DFT results

Mg2Cd2ZnS5 (Cm) by GGA-PBEsol (remark: doubtful) -> hole eff. mass (directional harmonic avg.) 0.487 mₑ
ScIn3Ga2N6 (P3m1) by HSE -> computed largest eigenvalue gap in the neighborhood of the Fermi level 1.752 eV, computed E_LUMO − E_HOMO 1.752 eV
Mg3ZnN (Pm-3m) by PET-MAD-S 1.6 (machine-learned potential) -> Poisson's ratio (Voigt–Reuss–Hill average) 0.226, aggregate compressional wave velocity V_P 6.556 km s⁻¹, transverse elastic wave velocity in the polycrystal 3.900 km s⁻¹, Θ_D (elastic) 519.3 K
Ga3Al2P4Sb (010) surface (Imm2), d_slab = 7.9 Å by BLYP -> IP 4.4 eV
Co5NiGa6 (010) surface (Cmmm), d_slab = 12.0 Å by GGA-PBEsol -> average nearest-neighbor distance ⟨d_NN⟩ 2.424 Å, slab thickness between the outermost nuclei 10.46 Å, shortest nearest-neighbor distance 2.364 Å
GeS2 (Fdd2), Co substituting for Ge (site 1 of 2), 1 of 12 replaced by r2SCAN+rVV10 -> total spin moment per cell 3 μB, largest single-site spin moment (m_max) 1.997 μB
VTaCSe2 (P3m1) by r2SCAN+D3(BJ) -> average DOS within approximately ±0.2 eV of the Fermi level 0.220 states/eV per atom
HgTlCl, slab model of the (100) surface, about 9 Å thick, orientation given in the ordered crystal's axes, with bromine in place of the outermost chlorine by r²SCAN -> computed E_g (direct) 2.454 eV
Rb2Cd2OSe2 (010) surface (C2/m), d_slab = 6.4 Å by HISS -> IP 5.3 eV
VW3 (Fm-3m) by WC -> average DOS within approximately ±0.2 eV of the Fermi level 0.422 states/eV per atom, avg. Fermi velocity v_F 7.016 10⁵ m/s
Sc6Zn2CS (C2/m) by r²SCAN -> volumetric mass density 3.876 g/cm3, average nearest-neighbor distance ⟨d_NN⟩ 2.450 Å, a 11.81 Å, lattice parameter b 3.490 Å, c 9.241 Å, conventional-cell β 90.46 deg
Ca2Au2Zn, slab model of the (100) surface, ≈11-Å-thick layer, indices in the ordered crystal's lattice basis by GGA-PBEsol -> a 4.222 Å, lattice parameter b 7.315 Å, average nearest-neighbor distance ⟨d_NN⟩ 2.775 Å, vertical height h between the lowest and highest atoms 10.04 Å
TaMo3S4Se4 (Pm), sheet, 2 layers by r2SCAN+SOC (remark: doubtful) -> workfunction 5.6 eV
TiSiC2 (P3m1) by MACE-MPA-0+D3(BJ) (machine-learned potential) (remark: without LO-TO splitting) -> highest optical phonon frequency at Γ 662 cm⁻¹
CuAlCl4 (I-4), Zn substituting for Cu, 12.5% Zn-doped by HSE -> a 5.872 Å, c 10.01 Å, doped-site bond distance d_avg, averaged over the 4 nearest neighbours 2.699 Å, ΔV/V (per-atom volumes) 3.248 %
V2W (Fd-3m) by HSE -> bulk modulus 265 GPa
AuSn5P4 (100) surface (I4/mmm), d_slab = 5.9 Å by PET-MAD-S 1.6 (machine-learned potential) (remark: doubtful: the cells may differ in a second way, such as a distortion that only some of them made, so their differences needn't come from the stated change) -> γ_surf 0.7 J/m2
Ca2Mg10AlIn2Ga (C2) by AM05 (remark: doubtful: it includes the strain energy of another functional's geometry) -> E_f -0.1 eV/atom
Sc2VInN (P4/mmm), neutral In vacancy, 30-atom supercell, referenced to the pure elements by GGA-PBEsol -> energy of formation 3.0 eV
CrAu8Ag2 (P-1) by OFR2 (remark: not the ground state) -> computed energy gap 0.0 eV
LuPdSn (P31m), Hf substituting for Lu, 1 of 9 replaced by BEEF-vdW -> average DOS within approximately ±0.4 eV of the Fermi level 0.379 states/eV per atom
CaLa (P4/nmm) by MS-B86bl (remark: doubtful: it includes the strain energy of another functional's geometry) -> E_f 0.0 eV/atom
WB (C2/c), Br substituting for B, 1 of 14 replaced by r2SCAN+SOC (remark: doubtful: it includes the strain energy of another functional's geometry) -> substitutional energy 9.4 eV
Zr3Co2Cu3 (10-10) surface (P-62m), d_slab = 5.7 Å by r²SCAN -> workfunction 3.8 eV
InGaNSb (Pmn21), O substituting for N, 1 of 8 replaced by GGA-PBEsol -> substitutional energy -2.0 eV
RuRhAl2 (110) surface (Fm-3m), d_slab = 4.2 Å by MACE-MPA-0 (machine-learned potential) -> γ_surf 2.2 J/m2
Au5Ag5Al2 (C2/m), Hg substituting for Al, 1 of 6 replaced by r2SCAN+rVV10 -> substitutional energy 0.8 eV
Ir2NiGa (Fm-3m) by r2SCAN+rVV10 -> average DOS within approximately ±0.4 eV of the Fermi level 0.644 states/eV per atom, spin polarization near the Fermi level -53.53 %, largest single-site spin moment (m_max) 1.067 μB
KNaMoO2F4 (100) surface (P4/nmm), d_slab = 6.0 Å by BLYP -> IP 6.8 eV
Zr2Pd2AlSb (110) surface (I-42d), d_slab = 6.6 Å by GGA-PBEsol -> average nearest-neighbor distance ⟨d_NN⟩ 2.603 Å, slab thickness between the outermost nuclei 4.662 Å, shortest nearest-neighbor distance 2.530 Å
ScHf3Ir12 (P4/mmm), neutral interstitial He, 32-atom supercell, referenced to the pure elements by r2SCAN+SOC (remark: doubtful: it includes the strain energy of another functional's geometry) -> energy of formation 4.4 eV
Cu5SnAs (P4/mmm) by r²SCAN -> a 4.042 Å, c 6.242 Å